First-principles data

DFT (PBEsol) gives TaCSi (P3$_{2}$12) a calculated E$_{g}$ of 0.00 eV. PBE+D3(BJ) gives NbMo$_{3}$S$_{8}$ (Imm2) ((001) in-plane biaxial strain of -0.5%) an a-axis length of 3.173 Å, a b lattice parameter of 23.70 Å, a c lattice constant of 5.535 Å, a volumetric mass density of 5.083 g/cm^3, an average nearest-neighbor distance ⟨d$_{NN}$⟩ of 2.405 Å and a shortest Nb–neighbor distance in the first coordination shell of 2.430 Å. PBE+D4 gives face-centered cubic Cs a N(E) within ~0.2 eV of E$_{F}$ of 1.214 states/eV per atom, an average Fermi velocity of 5.711 10⁵ m/s and a structural energy difference ΔE relative to the bcc phase of -2.55 meV/atom. r2SCAN meta-GGA predicts that BaPd2P2 (I4/mmm) (started as C2/m) has a ΔE (vs. P4/mmm phase) of 45.68 meV/atom. DFT (PBE) gives Sr2GaTaO6 (I4/m) (-0.5% biaxial strain in the (001) plane) a strain along the (001) plane normal of 0.464 %. HSE03 predicts that GaAl$_{2}$B$_{3}$N$_{6}$ (P3m1) has a calculated direct band gap of 4.915 eV. DFT (PBEsol) gives Sr$_{2}$TiSnO$_{6}$ (I4/m) a conduction-band effective mass of 0.62 mₑ. DFT-LDA predicts that B20 CoGe (P2$_{1}$3) (15 GPa) has an atomic volume of 10.8 Å^3/atom. DFT (PBEsol) predicts that CsPtGe$_{3}$ (I4mm) (remark: doubtful) has a N(E) within ~0.2 eV of E$_{F}$ of 0.423 states/eV per atom. DFT (PBE) predicts that InBSF4 (F-43m) has an atomic volume of 13.5 Å^3/atom. HSE06@PBE gives Mg3B2O6 (Pnnm) a calculated E$_{g}$ of 7.02 eV. HSE06 hybrid DFT predicts that MgSn$_{3}$O$_{4}$ (Cm) (in the MgZn$_{3}$O$_{4}$ lattice) has a calculated E$_{g}$ of 0.00 eV. r2SCAN meta-GGA gives CoRu$_{3}$Si$_{4}$ (Pm) (8 GPa) a calculated E$_{g}$ of 0.00 eV. PBE+U gives Rb$_{2}$K$_{2}$Mn$_{2}$O$_{5}$ (P2$_{1}$/c) an a-axis length of 6.685 Å, a b lattice parameter of 6.392 Å, a c lattice constant of 10.06 Å and a conventional-cell β of 100.4 °. SevenNet-l3i5 (machine-learned potential) gives GeSi$_{3}$O$_{8}$ (C2) ((001)-plane biaxial strain: +2%, cell clamped out of plane) an energy relative to the unstrained structure of 2.021 meV/atom and a mean in-plane stress σ$_{∥}$ (positive = tensile) of 1.014 GPa. MACE-MPA-0 (machine-learned potential) predicts that MnP-type NiSi ((010) in-plane biaxial strain of -3%) has an energy relative to the unstrained structure of 7.776 meV/atom and a mean in-plane stress σ$_{∥}$ (positive = tensile) of -3.213 GPa.